Simulation summary

## conversion of 5 Mo(CO)6 and 6 SiH2I2 gas molecules into one formula unit of solid Mo5Si3 plus 3 SiI4, 30 CO and 6 H2 in the gas phase
r2SCAN+rVV10//rev-vdW-DF2 results
remark: this method missed its lab check, putting depositions too far uphill
reaction energy (electronic): 22.63 eV
reaction free energy at 200 °C with each gas at 1 bar: 2.79 eV
reaction free energy at 300 °C with each gas at 1 bar: -0.96 eV
reaction free energy at 400 °C with each gas at 1 bar: -4.67 eV

## second intermediate along the pathway by which HCl breaks the V–O bond of VO(OH)2-OVO(OH)2 (a cluster representing V2O5) in water, 3 further explicit waters, etchant at 1 mol/L, its parts already together, a path on which the metal first binds the new group; at this point: with the bond whole and a new group other than water on the metal
ωB97M-V/SMD//B3LYP-D4 results
bond order (Wiberg) of the V–O linkage to the departing fragment: 0.67
IAO-derived charge of the vanadium center: 1.33 e
IAO charge on the leaving O: -0.80 e
Wiberg bond index of the newly formed V–Cl bond: 0.68

## GaP (gallium phosphide), Os replacing Ga (Os_Ga), charge 0, spin 1/2, about C3v symmetry, nucleus: Ga with 4 P at 2.36 to 2.40 Å, 3.82 Å from the atom with the most spin, mean of 6 alike
r2SCAN on HSE06 geometries results
site spin magnetisation (Voronoi-cell integration): 0.005 electrons

## Rh(Me-amd)(CO)2 adsorbed on Rh(111) precovered with 23.5 B per nm², 1.57 nm² cell, Me-amd: N,N'-dimethylacetamidinate
RPBE//rev-vdW-DF2 results
remark: the same calculation in rev-vdW-DF2 missed its lab check on clean surfaces; the surface itself rearranges; an adsorbed state may be short-lived; a ligand is bound by another atom than usual; the layer has a lower arrangement that the search missed; the search may have missed a lower arrangement of the layer
adsorption energy penalty vs. the clean surface (positive = weaker binding): 1.05 eV

## gaseous PtH(CH3O)(CH3)2(CO)2
ωB97X-D3(BJ) results
electric dipole moment: 2.98 D

## wurtzite GaN (space group P63mc), Mg on Ga's site next to Mn on Ga's site, charge -1, spin 2, about Cs symmetry, nucleus: Mg with 4 N at 2.03 to 2.09 Å, part of the defect, 3.13 Å from the atom with the most spin
PBEsol on HSE06 geometries results
remark: the sign means little, as η is near 1
²⁵Mg NQCC: -3.09 MHz

## F + Si(CH3)4 → HF + Si(CH2)(CH3)3 (abstraction, gas phase)
collision theory for hard spheres 5 Å across results
remark: not checked against measurements; no saddle was found, and the real rate may be far lower
base-10 logarithm of an upper limit to the limiting high-pressure rate constant k∞ in cm³ molecule⁻¹ s⁻¹ at 100 °C: -9.3
base-10 logarithm of an upper limit to the limiting high-pressure rate constant k∞ in cm³ molecule⁻¹ s⁻¹ at 200 °C: -9.2
base-10 logarithm of an upper limit to the limiting high-pressure rate constant k∞ in cm³ molecule⁻¹ s⁻¹ at 300 °C: -9.2
base-10 logarithm of an upper limit to the limiting high-pressure rate constant k∞ in cm³ molecule⁻¹ s⁻¹ at 400 °C: -9.1

## a free-standing (101) film of 4 cation layers cut from polar orthorhombic (Pca21) ZrO2, polar axis c, with 3 H2O taken up on each face and 1 × (H⁺ taken off on the positive face and H⁺ added on the negative face) per 37 Å² cell
one-shot HSE06 on r2SCAN+rVV10 orbitals and geometries results
remark: not checked against measurements; the bare film is only metastable
H2O uptake energy per cell with respect to the clean slab (negative values favor uptake): -7.661 eV

## diamond-cubic Ge (space group Fd-3m), Cu on Ge's site, at the measured lattice, charge -2, spin 1/2, about Cs symmetry, nucleus: Ge with 1 Cu at 2.30 Å and 3 Ge at 2.43 to 2.47 Å, 3.73 Å from the atom with the most spin, mean of 2 alike
DD-PBE0 on HSE06 geometries results
remark: probably depends on the cell's size; sensitive to the k-mesh; the isotropic part lacks core polarization
isotropic component of the germanium-73 hyperfine tensor: -15.8 MHz
⁷³Ge dipolar hyperfine constant T (A∥ = a_iso + 2T): -1.90 MHz

## clean bixbyite In2O3(111) surface, F atom (bonded to 2 In of the surface; F-surface In 2.20 to 2.24 Å; one of 2 alike) of reacted NF3 (split into NO (with O from the slab, on O) and 3 × F (on In)), surface concentration Γ = 0.56 nm⁻²
HSE06 ΔSCF on r2SCAN+rVV10 geometries results
remark: not checked against measurements; other products may be lower
F 1s core-level shift (CLS) from the line of F bound to N in gas-phase NF3: -6.02 eV

## HfZrO4 (HZO) (space group Pc), complex formed by Si replacing Hf and an O vacancy defect (Si_Hf–Vac_O), polar orthorhombic phase, Hf and Zr in alternate (001) planes, charge -1, spin 1/2, on the O site with 2 Hf and 1 Zr at a mean 2.11 Å, about C1 symmetry, nucleus: O with 2 Zr at 2.05 to 2.13 Å and 1 Hf at 2.09 Å, 3.04 Å from the atom with the most spin
r2SCAN on HSE06 geometries results
nuclear quadrupole coupling constant of ¹⁷O: 1.47 MHz
site spin magnetisation (Voronoi-cell integration): 0.019 electrons

## hydrogen loss from adsorbed CH3CH2CH3 (CH3CH2CH3* → CH3CHCH3* + H*) on the Ni/Si-terminated NiSi(010) slab with bulk axes b < a < c
harmonic transition-state theory on rev-vdW-DF2 results
remark: this method missed its lab check on barriers
base-10 logarithm of the forward reaction rate constant in s⁻¹ at 200 °C: 0.7
base-10 logarithm of the forward reaction rate constant in s⁻¹ at 300 °C: 2.6
base-10 logarithm of the forward reaction rate constant in s⁻¹ at 400 °C: 4.0
log10(k_rev/s⁻¹) at 300 °C, per site at unit coverages: -1.3
log10 of the reaction probability per gas-surface collision at 300 °C: -9.9